First-principles data

Formula; System; Functional; Remark; Result
H-capped Si(111) (one H per first-layer Si) functionalized with 2.6 Br per nm² by displacement of H; recoil ejection of SiBr from the surface, kick along the outward normal to the group SiBr as a whole, which has 3 Si-Si bonds to the surface and whose Si lies 2.25 Å below the highest atom, 1.15 nm² cell at 0 K; r2SCAN; this method missed its lab check on differences between elements' cohesive energies; unrelaxed removal energy of neutral SiBr (all atoms fixed) 6.30 eV
bare CoSi2(111), ending in a Si-Co-Si trilayer; recoil ejection of Si from the surface, kick along the outward normal to the Si atom, which has 3 Si-Si and 3 Si-Co bonds to the surface and is outermost, 1.10 nm² cell at 0 K; r2SCAN+rVV10 on r2SCAN geometries; not checked against measurements; rigid dissociation energy for loss of neutral Si (no atoms relaxed) 6.42 eV
MgO(100) after 2.8 per nm² O-to-2 F replacements on the bare surface; recoil ejection of MgF4 from the surface, kick along the outward normal to the group MgF4 as a whole with ligands that it shared with its neighbours, which has 4 F-Mg bonds to the surface and whose Mg is outermost, 1.41 nm² cell at 0 K; r2SCAN; not checked against measurements; unrelaxed removal energy of neutral MgF4 (all atoms fixed) 16.51 eV
initially clean α-Al2O3(0001) after substitution of O by 2 Cl (5.1 nm⁻²); recoil ejection of AlCl2 from the surface, kick along the outward normal to the group AlCl2 as a whole, which has 2 Al-Cl bonds to the surface and whose Al lies 1.59 Å below the highest atom, 1.37 nm² cell at 0 K; PBEsol on r2SCAN geometries; not checked against measurements; unrelaxed removal energy of neutral AlCl2 (all atoms fixed) 5.22 eV
NH2- and NH-bearing amorphous Si3N4 in reconstructed form, with HF added at 5.2 per nm²; recoil ejection of SiF(NH2)2 from the surface, kick along the outward normal to the group SiF(NH2)2 as a whole, which has 1 Si-N bond to the surface and whose Si lies 1.87 Å below the highest atom, 1.16 nm² cell at 0 K; r2SCAN+rVV10 on r2SCAN geometries; "not checked against measurements; a learned potential made the glass"; unrelaxed removal energy of neutral SiF(NH2)2 (all atoms fixed) 5.81 eV
surface of amorphous HfO2, initially bare, where 2.5 O per nm² are each replaced by 2 F; recoil ejection of HfF from the surface, kick along the outward normal to the group HfF as a whole with ligands that it shared with its neighbours, which has 3 Hf-O, 3 Hf-F and 1 F-Hf bonds to the surface and whose Hf lies 2.83 Å below the highest atom, 1.19 nm² cell at 0 K; RPBE on r2SCAN geometries; "not checked against measurements; a learned potential made the glass"; unrelaxed removal energy of neutral HfF (all atoms fixed) 18.45 eV
fluorinated anatase TiO2(001), with 4.7 terminal F per nm²; recoil ejection of F from the surface, kick along the outward normal to the F atom, which has 1 F-Ti bond to the surface and is outermost, 1.28 nm² cell at 0 K; r2SCAN; not checked against measurements; rigid dissociation energy for loss of neutral F (no atoms relaxed) 5.79 eV
TiN(100) after 2.8 per nm² N-to-3 F replacements on the bare surface; recoil ejection of Ti from the surface, kick along the outward normal to the Ti atom, which has 1 Ti-N and 4 Ti-F bonds to the surface and lies 0.20 Å below the highest atom, 0.71 nm² cell at 0 K; PBEsol on r2SCAN geometries; "not checked against measurements; the free atom's calculated spin isn't the real one's"; rigid dissociation energy for loss of neutral Ti (no atoms relaxed) 11.85 eV
initially bare Cu(111), then modified (added N: 13.7 per nm²); recoil ejection of N from the surface, kick along the outward normal to the N atom, which has 4 N-Cu bonds to the surface and is outermost, 0.66 nm² cell at 0 K; PBEsol on r2SCAN geometries; the same calculation in r2SCAN missed its lab check on differences between elements' cohesive energies; rigid dissociation energy for loss of neutral N (no atoms relaxed) 6.47 eV
monolayer of MoS2 with S replaced by Cl at 2.9 per nm²; recoil ejection of Mo from the surface, kick along the outward normal to the Mo atom, which has 4 Mo-S and 2 Mo-Cl bonds to the surface and lies 1.90 Å below the highest atom, 1.40 nm² cell at 0 K; HSE06 on r2SCAN geometries; not checked against measurements; rigid dissociation energy for loss of neutral Mo (no atoms relaxed) 8.93 eV
initially bare Mo(100), then modified (added S: 7.6 per nm²); recoil ejection of MoS from the surface, kick along the outward normal to the group MoS as a whole with ligands that it shared with its neighbours, which has 9 Mo-Mo, 3 Mo-S and 4 S-Mo bonds to the surface and whose Mo lies 1.25 Å below the highest atom, 0.79 nm² cell at 0 K; r2SCAN; this method missed its lab check on differences between elements' cohesive energies; unrelaxed removal energy of neutral MoS (all atoms fixed) 9.18 eV
GaAs(100)-(2×2), ending in As-S pairs; recoil ejection of As from the surface, kick along the outward normal to the As atom, which has 2 As-Ga and 1 As-S bonds to the surface and is outermost, 1.28 nm² cell at 0 K; HSE06 on r2SCAN geometries; not checked against measurements; rigid dissociation energy for loss of neutral As (no atoms relaxed) 5.08 eV
Si0.5Ge0.5(100)-(2×1), with one H on each dimer atom, then modified (H replaced by Cl: 3.3 per nm²); recoil ejection of SiCl from the surface, kick along the outward normal to the group SiCl as a whole, which has 2 Si-Si and 1 Si-Ge bonds to the surface and whose Si lies 2.00 Å below the highest atom, 1.22 nm² cell at 0 K; r2SCAN; not checked against measurements; unrelaxed removal energy of neutral SiCl (all atoms fixed) 6.26 eV
rearranged form of fluorinated wurtzite ZnO(10-10), with F; recoil ejection of F from the surface, kick along the outward normal to the F atom, which has 3 F-Zn bonds to the surface and lies 1.93 Å below the highest atom, 1.34 nm² cell at 0 K; RPBE on r2SCAN geometries; not checked against measurements; rigid dissociation energy for loss of neutral F (no atoms relaxed) 5.52 eV
initially bare Ge(100), with buckled dimers (p(2×2)), then modified (added F: 9.4 per nm²); recoil ejection of GeF from the surface, kick along the outward normal to the group GeF as a whole, which has 2 Ge-Ge and 2 Ge-F bonds to the surface and whose Ge lies 1.73 Å below the highest atom, 1.28 nm² cell at 0 K; HSE06 on r2SCAN geometries; "the same calculation in r2SCAN missed its lab check on differences between elements' cohesive energies; may be of another electronic state than r2SCAN's"; unrelaxed removal energy of neutral GeF (all atoms fixed) 5.32 eV
(10-10) surface of ruthenium, initially bare, with 8.7 oxygen atoms added per square nanometer; recoil ejection of O from the surface, kick along the outward normal to the O atom, which has 3 O-Ru bonds to the surface and is outermost, 0.92 nm² cell at 0 K; RPBE on r2SCAN geometries; the same calculation in r2SCAN missed its lab check on differences between elements' cohesive energies; rigid dissociation energy for loss of neutral O (no atoms relaxed) 5.06 eV
bare non-crystalline InGaZnO4; recoil ejection of O from the surface, kick along the outward normal to the O atom, which has 2 O-Ga bonds to the surface and lies 0.38 Å below the highest atom, 1.16 nm² cell at 0 K; PBEsol on r2SCAN geometries; "not checked against measurements; a learned potential made the glass"; rigid dissociation energy for loss of neutral O (no atoms relaxed) 6.60 eV
hydroxylated β-Ga2O3(010), with 5.8 terminal OH and 5.8 bridging OH per nm²; recoil ejection of H from the surface, kick along the outward normal to the H atom, which has 1 H-O bond to the surface and is outermost, 1.37 nm² cell at 0 K; HSE06 on r2SCAN geometries; not checked against measurements; rigid dissociation energy for loss of neutral H (no atoms relaxed) 5.40 eV